Simulation summary

NiSn2Sr2 (space group C2/m)
functional: r²SCAN
absorption of a small sphere in water (400 to 700 nm): 21 μm²/μm³
absorption of a small sphere in water (700 to 1350 nm): 7.8 μm²/μm³

YMnRuC2 (space group I-4m2)
functional: r²SCAN
absorption of a small sphere in water (400 to 700 nm): 16 μm²/μm³
absorption of a small sphere in water (700 to 1350 nm): 4.7 μm²/μm³

B6TaTi4 (space group Cmmm)
functional: r²SCAN
absorption of a small sphere in water (400 to 700 nm): 13 μm²/μm³
absorption of a small sphere in water (700 to 1350 nm): 5.3 μm²/μm³

BaGaIr2Si (space group P4/nmm)
functional: r²SCAN
absorption of a small sphere in water (400 to 700 nm): 16 μm²/μm³
absorption of a small sphere in water (700 to 1350 nm): 5.5 μm²/μm³